Relaxed structures from a DFT study of amorphous W36Si24C40; melt-quenched

They can include metastable forms, forms that only their symmetry keeps from distorting, and reference structures, such as a clean host or a free molecule. Many lattices were held, and may come from another functional. Learned potentials proposed many of the starting structures, and made any amorphous part.

A cell of the glass (56 C, 34 Si and 50 W atoms), relaxed in PBEsol with its volume free:
140
Lattice="11.9321 0 0 0 11.9321 0 0 0 11.9321" pbc="T T T"
W 8.092 1.68 0.021
W 3.309 2.878 0.159
C 2.929 4.974 0.367
C 6.958 7.52 0.478
C 10.471 2.776 0.682
W 5.92 3.121 0.718
Si 4.196 10.821 0.656
C 10.157 1.368 0.793
Si 4.67 5.632 0.769
W 10.947 6.445 0.831
Si 6.061 0.478 0.999
C 1.968 4.162 0.987
Si 3.137 8.171 1.044
C 2.535 9.984 1.035
C 1.886 1.566 1.129
C 8.052 3.551 1.083
C 10.784 0.236 1.228
W 7.272 5.519 1.345
Si 11.299 8.737 1.483
Si 9.749 10.619 1.627
C 0.772 3.9 1.654
C 9.188 6.114 1.683
W 0.488 10.886 1.741
W 8.676 8.122 1.827
C 4.363 2.788 2.037
W 11.844 1.943 2.071
C 11.786 4.908 2.11
W 5.558 7.725 2.087
C 1.817 0.67 2.236
W 9.73 4.19 2.224
C 6.982 9.208 2.425
Si 7.803 2.136 2.456
Si 0.754 6.668 2.578
W 2.453 3.116 2.896
W 5.715 10.717 2.856
W 5.059 4.592 3.137
W 2.932 10.557 3.095
C 3.007 4.997 3.232
W 3.136 6.944 3.239
W 5.523 1.689 3.339
C 4.341 9.012 3.634
W 8.374 10.222 3.634
Si 6.926 6.171 3.784
W 9.557 6.388 3.776
Si 0.802 9.3 3.791
C 7.063 0.027 3.874
Si 2.781 0.924 3.891
C 8.697 3.076 3.885
C 11.01 1.129 4.016
C 9.031 8.329 3.957
C 4.385 11.895 4.003
Si 10.955 11.147 4.054
W 11.739 4.547 4.247
C 9.555 4.202 4.297
Si 6.916 3.448 4.525
C 8.066 0.157 4.847
Si 9.349 1.566 4.865
C 1.246 3.224 4.931
W 5.341 7.701 4.972
W 0.803 7.104 5.074
W 2.519 4.855 5.33
C 3.049 6.937 5.273
W 2.913 9.01 5.321
C 10.897 6.106 5.372
Si 1.756 11.372 5.35
Si 11.791 2.002 5.474
Si 4.635 3.233 5.467
Si 4.537 0.805 5.681
W 7.944 7.608 5.676
Si 9.604 9.506 5.678
C 6.384 9.118 5.96
W 2.309 1.898 6.164
W 9.255 5.067 6.195
W 0.028 9.847 6.193
Si 6.399 5.687 6.414
Si 7.971 11.452 6.699
C 6.459 10.264 6.756
Si 10.648 0.063 6.956
W 6.834 3.194 6.987
W 10.551 7.355 7.021
C 0.681 7.92 6.974
W 9.786 2.494 7.199
W 3.932 6.764 7.171
Si 0.006 3.974 7.346
C 7.8 1.296 7.431
C 3.059 4.819 7.397
C 8.781 8.456 7.445
C 3.476 8.794 7.367
Si 5.069 11.356 7.439
W 2.527 10.673 7.646
W 1.274 6.087 7.913
C 5.806 6.691 8.03
C 0.308 11.131 8.027
W 0.564 1.365 8.114
Si 4.793 4.175 8.06
C 8.415 4.179 8.071
W 5.569 8.821 8.238
W 7.83 6.707 8.339
W 9.913 10.043 8.251
Si 3.186 1.07 8.533
C 6.82 1.516 8.585
W 0.57 9.037 8.687
C 5.758 0.484 8.866
W 10.321 5.306 8.868
W 2.339 3.507 8.971
W 8.814 0.815 9.265
Si 7.89 8.993 9.25
C 8.291 4.843 9.418
W 3.129 8.294 9.409
Si 10.745 2.86 9.525
Si 10.425 7.759 9.515
C 0.563 2.54 9.841
C 1.556 5.108 9.781
C 2.367 10.187 9.782
Si 6.45 10.912 9.837
W 6.976 3.227 9.949
W 5.214 5.858 9.854
C 2.823 11.538 9.871
C 4.279 3.861 9.986
Si 11.721 11.31 10.014
C 4.794 9.307 10.094
C 9.846 11.126 10.095
C 8.999 2.497 10.299
W 0.611 6.808 10.408
W 4.517 0.675 10.723
C 4.96 2.758 10.692
W 1.714 1.168 10.835
Si 2.952 5.928 10.762
Si 7.525 6.176 10.843
C 10.898 5.521 10.883
C 5.059 10.319 11.006
W 9.473 9.221 11.238
W 9.356 4.214 11.354
C 2.324 7.637 11.385
W 1.117 9.417 11.415
Si 8.275 11.309 11.359
C 6.121 4.932 11.533
C 11.339 8.189 11.521
C 0.738 11.496 11.627
C 7.883 8.257 11.733

A cell of the glass (56 C, 34 Si and 50 W atoms), relaxed in PBEsol with its volume free:
140
Lattice="11.9055 0 0 0 11.9055 0 0 0 11.9055" pbc="T T T"
C 8.377 0.939 0.08
C 6.033 6.979 0.065
C 2.84 2.988 0.258
C 4.111 9.344 0.318
C 8.446 11.482 0.285
C 0.866 1.168 0.673
W 10.635 4.668 0.744
C 11.8 0.038 0.815
Si 5.841 1.171 0.758
W 7.86 2.937 0.949
Si 2.669 10.326 0.925
W 1.335 6.798 0.963
C 10.059 2.738 1.096
W 2.88 1.139 1.279
W 4.715 3.331 1.289
W 9.073 9.813 1.307
W 0.156 9.814 1.386
C 0.844 4.741 1.524
C 8.745 7.625 1.486
C 6.508 4.389 1.631
C 3.36 7.067 1.564
W 5.172 6.081 1.848
W 9.665 0.779 1.951
Si 2.161 3.585 2.03
C 5.966 11.718 2.065
W 8.061 5.632 2.25
Si 6.67 9.985 2.19
Si 4.197 11.391 2.515
C 10.217 5.431 2.595
C 10.487 10.716 2.632
W 0.408 0.642 2.731
C 8.887 8.111 2.731
C 7.975 1.784 2.76
Si 0.184 5.609 2.946
C 1.843 2.045 3.002
W 9.509 3.38 3.109
C 6.443 6.805 3.12
Si 0.613 7.987 3.148
Si 4.791 1.683 3.435
Si 3.998 4.334 3.413
W 6.776 3.262 3.535
W 2.973 6.657 3.503
Si 1.762 10 3.531
C 10.8 1.731 3.576
C 3.562 10.247 3.739
W 7.221 0.256 3.845
W 10.223 9.08 3.908
C 6.528 9.648 4.019
Si 9.861 6.253 4.265
C 1.387 5.716 4.439
W 7.684 7.625 4.385
C 0.675 11.331 4.374
Si 2.833 2.33 4.586
W 10.293 11.748 4.59
C 11.389 7.394 4.752
Si 4.83 9.554 4.826
C 10.246 4.427 4.925
W 5.645 5.579 4.886
Si 11.106 2.817 5.149
Si 8.059 10.057 5.09
C 1.331 0.152 5.363
C 6.362 3.657 5.54
W 2.745 4.593 5.576
W 8.227 4.663 5.594
Si 4.102 7.407 5.611
W 1.516 7.798 5.564
C 2.416 0.911 5.75
C 10.119 9.87 5.774
C 0.828 3.395 5.944
Si 8.54 0.723 6.038
W 11.885 5.506 5.967
C 7.224 6.389 6.046
W 6.268 1.641 6.075
W 0.247 10.365 6.234
C 10.267 1.579 6.339
C 4.607 5.226 6.584
C 7.507 7.671 6.58
C 2.086 9.595 6.72
Si 5.475 11.159 6.663
W 0.388 1.258 6.821
W 10.894 8.053 6.79
C 7.307 10.31 6.795
Si 3.963 2.409 6.97
C 2.782 0.92 7.133
C 8.796 7.924 7.238
Si 9.499 5.961 7.365
W 3.962 9.162 7.404
W 6.399 3.907 7.629
C 8.499 4.312 7.633
W 9.283 10.112 7.592
Si 1.228 3.973 7.707
Si 1.953 6.373 7.665
W 9.031 2.311 7.89
C 0.027 11.453 7.95
C 6.872 1.968 8.227
W 6.8 8.841 8.213
W 2.137 11.055 8.191
W 3.701 4.536 8.251
Si 4.759 6.894 8.295
W 7.264 11.808 8.277
C 5.325 10.421 8.55
C 0.726 2.347 8.679
C 11.671 7.921 8.743
W 11.552 5.852 8.755
Si 11.043 3.432 9.1
W 11.616 9.879 9.24
C 9.235 11.549 9.162
W 9.489 7.795 9.264
C 3.605 7.984 9.297
Si 11.881 0.77 9.384
C 9.915 0.92 9.42
Si 2.457 2.55 9.429
Si 6.927 6.463 9.361
W 8.804 4.829 9.626
C 5.289 4.14 9.66
W 1.601 7.768 9.896
Si 6.238 2.477 9.951
C 1.651 9.843 9.969
C 7.394 8.219 10.117
W 3.755 9.853 10.165
Si 5.962 11.135 10.292
Si 3.555 0.637 10.366
W 8.298 10.099 10.416
C 5.405 0.979 10.808
C 7.666 3.383 10.758
Si 0.846 4.969 10.799
W 9.544 2.394 10.911
W 3.663 4.548 10.931
C 1.845 3.278 11.089
C 2.304 6.116 11.053
Si 10.808 6.593 11.095
W 1.4 11.562 11.119
W 10.4 11.616 11.207
W 6.329 5.004 11.388
Si 10.519 9.036 11.366
W 3.976 7.317 11.503
W 8.273 7.036 11.609
Si 0.073 2.644 11.691
C 0.143 8.034 11.805
W 6.121 9.033 11.847

A cell of the glass (56 C, 34 Si and 50 W atoms), relaxed in PBEsol with its volume free:
140
Lattice="11.9305 0 0 0 11.9305 0 0 0 11.9305" pbc="T T T"
C 3.882 10.429 0.009
W 7.99 10.681 0.07
C 9.98 2.784 0.219
C 1.604 3.345 0.265
W 5.297 0.041 0.5
W 3.781 2.522 0.556
Si 11.182 7 0.717
W 8.746 7.987 0.658
C 9.851 10.022 0.705
C 3.837 4.793 0.795
W 9.726 4.842 0.841
C 3.136 5.966 0.838
W 5.537 6.177 0.855
C 0.785 0.772 1.042
Si 8.26 2.422 1.037
C 8.379 0.572 1.204
Si 3.716 8.692 1.201
W 2.65 11.696 1.225
W 11.688 2.543 1.41
W 1.606 7.339 1.379
Si 1.024 9.797 1.382
C 1.392 3.808 1.602
C 5.646 8.124 1.62
C 7.127 11.913 1.655
Si 0.124 5.204 2.016
Si 5.704 2.321 2.218
W 10.824 9.107 2.287
W 6.785 9.799 2.273
Si 3.015 4.064 2.47
C 4.376 11.451 2.475
C 8.777 5.575 2.607
W 9.138 11.139 2.634
W 7.279 4.166 2.685
C 8.631 8.738 2.724
C 5.618 5.482 2.775
W 0.157 0.097 2.875
Si 3.69 1.304 2.909
Si 10.018 1.527 2.914
C 1.809 10.755 2.859
W 7.098 7.069 2.951
C 4.874 10.331 3.263
W 10.317 4.106 3.537
Si 2.265 6.416 3.519
W 4.411 8.159 3.477
W 6.039 0.216 3.629
W 9.743 7.054 3.557
C 10.905 10.459 3.778
Si 0.675 3.127 3.942
Si 0.287 7.746 4.015
C 7.596 10.8 3.999
Si 2.513 9.691 4.199
Si 8.487 2.596 4.335
C 0.888 1.193 4.491
C 10.464 11.489 4.555
Si 6.089 2.963 4.846
W 5.437 5.608 4.769
C 6.108 7.871 4.8
Si 2.621 1.908 4.863
W 2.774 4.405 4.86
C 3.54 6.655 4.915
W 7.905 8.987 4.858
Si 11.212 5.798 5.224
W 8.562 0.128 5.313
C 1.173 8.795 5.327
W 10.956 1.537 5.417
W 4.911 10.031 5.472
C 6.592 1.123 5.582
C 4.588 3.748 5.633
C 3.004 10.916 5.581
C 5.597 0.135 5.904
Si 9.826 7.811 5.932
Si 9.903 3.895 5.977
W 1.657 6.601 6.025
C 0.565 9.874 6.097
C 7.061 5.426 6.178
W 1.207 11.876 6.308
Si 7.15 7.282 6.548
C 1.63 4.535 6.621
C 8.19 4.635 6.589
W 4.518 7.541 6.554
C 2.68 1.577 6.671
W 7.84 2.477 6.799
Si 6.978 10.631 6.754
Si 9.302 10.046 6.906
W 2.493 9.442 7.05
W 3.961 0.131 7.187
C 11.471 1.079 7.365
Si 5.25 5.227 7.416
W 3.385 3.418 7.535
W 9.93 5.88 7.545
C 0.347 9.968 7.484
C 1.07 3.755 7.647
C 2.683 7.233 7.646
Si 9.529 0.804 7.677
Si 5.681 2.406 7.998
Si 5.252 9.489 7.974
W 10.936 3.02 8.134
C 11.907 6.335 8.204
C 8.206 6.888 8.17
W 1.434 1.687 8.407
W 7.551 4.88 8.608
C 5.39 0.613 8.676
W 1.808 5.575 8.75
C 7.403 2.724 8.846
C 11.142 7.37 8.775
Si 11.347 9.191 8.917
C 9.525 9.674 8.866
W 1.421 10.96 9.02
C 9.632 4.415 9.067
W 6.439 7.516 9.098
C 8.637 0.034 9.179
C 2.874 9.596 9.188
W 3.683 7.778 9.306
W 7.345 10.129 9.31
C 2.682 0.464 9.68
W 9.171 7.685 9.717
C 9.312 10.852 9.817
W 4.4 10.974 9.792
W 4.119 1.829 9.947
C 0.138 2.412 9.927
W 6.928 1.016 10.015
Si 3.545 4.24 9.977
W 11.016 5.576 10.019
Si 5.607 5.34 10.28
W 8.735 3.195 10.447
C 0.181 10 10.427
Si 0.913 4.051 10.621
C 5.088 7.084 10.747
C 7.666 8.594 10.839
C 6.253 11.02 10.814
Si 10.714 1.52 10.928
Si 2.044 6.832 10.948
W 1.549 1.519 11.218
W 2.227 9.424 11.167
Si 10.664 10.973 11.171
C 9.825 6.557 11.425
C 5.665 2.118 11.503
C 7.017 2.651 11.517
W 5.658 8.983 11.504
Si 7.317 4.699 11.922
